Crystal & Space group & System & Theory & Remark & Formation energy E_f [eV] \\
\hline
CuAu-ordered GaAs0.5Sb0.5 & - & neutral Sb_As, 32-atom host supercell, chemical potentials taken from the elemental phases & GGA-PBE & doubtful: it includes the strain energy of another functional's geometry & 0.5 \\
ordered W0.75Mo0.25Se2 & No. 44 & neutral v_Se (site 4 of 4), 24-atom host supercell, chemical potentials taken from the elemental phases & PET-OMAD-S (machine-learned potential) & doubtful: it includes the strain energy of another functional's geometry & 3.3 \\